DFT results

formula & symmetry & case & theory & remark & result \\
\hline
gas-phase reaction SiH4 + H2O → SiH3(OH) + H2 & - & - & ωB97M(2)//PBE0-D3(BJ) & - & reaction enthalpy at 298 K -67.7 kJ mol⁻¹ \\
SiC (polytype 4H, P63mc) with 7.6×10²⁰ cm⁻³ of B impurities at 1.56% occupancy of the Si sublattice & - & neutral dopant in a periodic supercell, hexagonal site with 4 C neighbors, undoped r2SCAN lattice parameters, 3m site symmetry, without SOC & r2SCAN & the same calculation in HSE06 missed its lab check; another form is close in energy, and other methods may prefer it & theoretical bandgap shift of the undoped host with the same number of holes and a uniform compensating background 0.019 eV; optical effective mass of the undoped host with the same number of holes in a jellium background 1.11 m0; unscreened plasma energy of the pristine host with as many holes and a uniform compensating background charge 0.971 eV \\
gas-phase dissociation GaMeI2 → GaI2 + CH3 & - & - & CCSD(T)//ωB97X-D3(BJ) & not checked against measurements & bond dissociation energy (BDE) at 0 K 3.01 eV \\
clean W(110) surface & - & surface W atom (bonded to 10 W, and to Al of the adsorbate; level with the adsorbate-free surface's top heavy atom; one of 2 alike) beside reacted AlMe2(OiPr) (split into C4H10AlO (on W) and CH3 (on W)), coverage 0.88 × 10¹⁴ cm⁻² & r²SCAN ΔSCF on r²SCAN+rVV10 geometries & its lab check passed, but had no case like this; other products may be lower & W 4f7/2 core-electron binding energy (CEBE) from E$_F$ on a scale anchored to one measured line 30.96 eV; W 4f7/2 relative binding energy (substrate line set to zero) -0.43 eV; initial-state term of ΔE$_B$(W 4f7/2) relative to the substrate line -0.31 eV; core-hole screening contribution to the W 4f7/2 BE shift relative to the substrate signal -0.12 eV \\
amorphous In-Ga oxide (In:Ga = 3:1) & - & 13 O atoms (those within 4 Å of the defect) at an O vacancy (charge 0; the missing O was bonded to 3 In; nearest metals In at 1.8 Å, In at 2.2 Å, In at 2.3 Å, In at 2.8 Å and Ga at 3.8 Å) & r2SCAN & not checked against measurements; a learned potential made the glass & initial-state contribution to the mean oxygen 1s binding-energy shift from the same atoms in the absence of the defect 0.06 eV \\
atomistic model 2 of SiO$_2$ on the (110) surface of silicon & - & O atom (bonded to 2 Si at 1.61 to 1.68 Å with an angle of 152°; 3.5 Å from the defect's centre; at the interface) at a Si dangling bond (backed by three Si, a centre of the Pb family) (charge -1; 0.9 Å into the Si from the interface) in a stack & r²SCAN ΔSCF on HSE06 geometries & atoms' shifts narrowly missed their lab check; one small model of the interface & change in the same atom's O 1s binding energy on introducing the defect -0.53 eV \\
amorphous In-Zn mixed oxide with a molar In-to-Zn ratio of 1:1 & - & Zn atom (bonded to 4 O; 2.71 Å from the defect) at interstitial H (charge +1; as a hydroxyl; nearest metals Zn at 2.4 Å, In at 2.5 Å, Zn at 2.6 Å, In at 2.7 Å and Zn at 2.7 Å) & LAK on r²SCAN geometries & such values missed their lab check; a learned potential made the glass; includes a lasting rearrangement of the glass & ⁶⁷Zn NMR quadrupolar coupling parameter C_Q -17.7 MHz \\
SiBr$_3$N(CH$_3$)$_2$_ads → SiBr$_2$N(CH$_3$)$_2$_ads + Br_ads on silicon-terminated tetragonal WSi$_2$(112) & - & - & harmonic transition-state theory on RPBE//rev-vdW-DF2 & the reactant is unbound in this method, so this means little & log10 k$_{fwd}$ (s⁻¹) at 200 °C 6.2; log10 k$_{fwd}$ (s⁻¹) at 300 °C 7.3; log10 k$_{fwd}$ (s⁻¹) at 400 °C 8.2 \\
Si & - & Al–vacancy pair, charge +1, atom: Al with 6 Si at 2.77 to 2.83 Å, part of the defect & PBEsol ΔSCF on r²SCAN geometries & such values missed their lab check, which had only other elements; HSE06 may give another structure; one k-point can split like atoms by about 0.3 eV; less sure, as charge may have moved towards the hole & ΔE$_B$(Al 2p) relative to Al_Si (q = -1) 1.91 eV \\
reaction Ru(chd)(CO)3* → Ru(cyclo[CH2CHCHCHCHCH])(CO)3* + H* on Ru(0001) precovered with 7.5 CO per nm² & - & 1.59 nm² cell, chd: 1,3-cyclohexadiene & rev-vdW-DF2 & this method missed its lab check on clean surfaces' barriers; the barrier may be too high, as the path starts above the reactants' lowest state & reaction barrier measured from the adsorbed reactant 1.52 eV; E$_a$,rev (from separately adsorbed products) 1.33 eV; TS energy vs. gas-phase reactant -1.87 eV \\
amorphous InGaZnO4 (cooled at 3 K/ps) & - & O atom (neighbours Zn at 2.06 Å (which has 4 O), In at 2.11 Å (6 O), In at 2.23 Å (6 O), In at 2.29 Å (6 O)), defect-free, quenched sample 8 & LAK ΔSCF on r²SCAN geometries & not checked against measurements; a learned potential made the glass & O 1s core-level shift (CLS) from the mean O binding energy in the pristine film -0.44 eV \\
aqueous [Pb(C4H4O6)(H2O)] & - & distorted seesaw, singlet, ligand bound by 1 alcohol OH and 2 carboxyl O, protonated at alcohol O and coordinated alcohol O; ligand, in any protonation state: L-tartrate & ωB97M-V/SMD//B3LYP-D4 with no outer waters & - & intrinsic atomic orbital (IAO) charge of the Pb atom 1.35 e; intrinsic atomic orbital charge on the L-tartrate ligand -1.47 e; q$_{IAO}$(H2O ligand) 0.12 e; q$_{IAO}$(most positive H) 0.426 e \\
MgO & Fm-3m & B on Mg's site, charge -1, B relaxed off the site, no free-carrier scattering, 1e20 defects/cm³ & HSE06 (partly with r²SCAN force constants) + T-matrix and Boltzmann transport & the same calculation in r2SCAN missed its lab check on dopants that give free carriers; the defect's scattering is probably a little low & loss of lattice thermal conductivity (LTC) at 300 K 32 %; increase in inverse thermal conductivity at 300 K 8.7 m K/kW \\
Sb_Ti in a-Ti$_{42}$C$_{17}$N$_{41}$ & - & site-averaged & RPBE on r²SCAN geometries & not checked against measurements; a learned potential made the glass; other atoms move most in some hops; sites were chosen for an easy hop of the host's atom & vacancy-mediated migration barrier into an adjacent Ti vacancy 0.86 eV \\
bare Cu(111) & - & surface Cu atom (bonded to 9 Cu, and to Si of the adsorbate; level with the adsorbate-free surface's top heavy atom; one of 3 alike) beside reacted SiCl2 (split into ClSi (on Cu) and Cl (on Cu)), coverage 1.14 per nm² & r²SCAN on r²SCAN+rVV10 geometries & other products may be lower & ground-state QTAIM charge of Cu -0.14 e; Bader atomic charge q(Cu) in the core-hole final state, hole charge counted 0.38 e \\
SiH$_3$SiH$_2$ adsorbate on the Si termination of hexagonal MoSi$_2$(10$\bar{1}$1) & - & - & RPBE//rev-vdW-DF2 & the same calculation in rev-vdW-DF2 missed its lab check; a bond is so stretched that an adsorbate may be little more than its pieces; some starts fell apart, so it may be short-lived & formation energy relative to SiH$_4$(g) and H$_2$(g) -0.03 eV \\